BrCl2Cs2Cu2I (space group Amm2, orthorhombic)
functional: DFT (r2SCAN)
average distance d_avg from I to the 2 nearest atoms: 2.593 Å